Calculations on V_Zn× in BaPd₃Zn₂ (P6/mmm) with DFT-r2SCAN yield a change of the net moment by a vacancy of 0.00 μB. Calculations on interstitial F in FeGeSi30 (P1) with the study of a defect (r2SCAN, against HSE06's band edges) yield a defect's formation energy in mid-gap, under the growth that favours it of 2.05 eV and an interstitial's formation energy in mid-gap, from its element of -2.17 eV. Calculations on LiHf₃₆Sn₁₈P₁₇ (P3̄m1) with DFT-r2SCAN yield a density of 10.25 g/cm³, an energy above competing phases of 106 meV/atom, a cohesive energy of 5.64 eV/atom and a states at Fermi level of 0.59 per eV per atom. With r2SCAN+U+rVV10, we obtain for Mo7SeBr16Cl8 (Cm) a bulk modulus of 13 GPa. Calculations on C₂N₂ (Pbca) with DFT-r2SCAN yield a Fröhlich coupling α of the electrons of 3.10, a binding of the electrons' large polaron of 99.7 meV, a mass of the electrons' large polaron of 5.848 mₑ, a Fröhlich coupling α of the holes of 3.69, a binding of the holes' large polaron of 119.9 meV and a mass of the holes' large polaron of 10.414 mₑ. Calculations on HoVO₄ (I4₁/amd) with DFT-r2SCAN yield a shear modulus of 56 GPa and a Young's modulus of 149 GPa. Calculations on rock-salt SnSe (Fm-3m) with r2SCAN+rVV10 yield a density of 6.13 g/cm³, an energy above competing phases of 40 meV/atom, a cohesive energy of 3.52 eV/atom and a states at Fermi level of 0.01 per eV per atom. Experiment gives SnSe (Pnma) a density of 6.18 g/cm³ (theoretical (fully dense) density) and a cohesive energy of 619 kJ/mol (heats of formation). With DFT-PBEsol, we obtain for Ca₃TeO₆ (R3̄) a computed band gap of 3.51 eV. Calculations on CuRhS₄ (P2₁/c) with DFT-r2SCAN yield a formation energy of -0.39 eV/atom. With RPA, on RPBE's structures, we obtain for a (001)-oriented LaMg₂Pd surface (Cmcm) an adsorption energy of H in the RPA of -0.45 eV, an adsorption energy of CO in the RPA of -0.96 eV and an adsorption energy of H less that of CO in the RPA of 0.50 eV. With DFT-r2SCAN, we obtain for a (210)-oriented Ho₂MgGe₂ surface (P4/mbm) a surface energy of 1.42 J/m2. With r2SCAN+rVV10, we obtain for the (11-1) surface of Cd2Si2As3P (C2) a semilocal electron affinity of 3.89 eV and a semilocal ionisation energy of 5.26 eV.